r²SCAN predicts that Be1 S2 Zn1 [I-42d] has a formation energy of -1.09 eV/atom.
r²SCAN gives RaBaPo2 [P-3m1] a formation energy of -1.76 eV/atom.
r2SCAN+U gives Mn7 O8 [Fm-3m] a formation energy of -1.97 eV/atom.
r2SCANh gives Al3 Li1 P4 Zn1 [Fmm2] a formation energy of -0.70 eV/atom.
HSE06 gives SrP2O6 [Fdd2] a formation energy of -2.62 eV/atom. Experiment gives SrP2O6 (phase not stated) a formation enthalpy of -587.5 kcal/mol (derived from vapour pressure data, Knudsen effusion).
r2SCAN+rVV10 gives PdNb2S4 [Pbam] a formation energy of -0.73 eV/atom.
r²SCAN predicts that Bi1 Ni9 [P4/mmm] has a formation energy of 0.03 eV/atom.
r²SCAN predicts that Cr1 Fe2 Na1 S4 [P3m1] has a formation energy of -0.86 eV/atom.